DFT results

Within r2SCAN+rVV10, the reaction F* + BF2* → BF3 (ligand's removal by a reducing agent's fragment; following BF3 → BF2* + F*; the grafted B is bonded to three Ta of the surface) on clean Ta(110) (cell cross-section 1.23 nm² parallel to the surface) is found to have a net Bader charge of the reacting B atom at the saddle point of 1.38 e.